[HSE06-D3(BJ)//r2SCAN+rVV10] Ge(111) with every top Ge atom bearing a single H, etch step (*Ge)3Ge(OCH3) + HF(g) → (*Ge)2GeF(OCH3) + *GeH (HF breaking the Ge-Ge back bond), periodic surface cell, 1.25 nm² in area (remark: not checked against measurements): adsorption energy before reaction (negative if bound) = -0.55 eV, reaction energy referenced to the separated reactants = 0.52 eV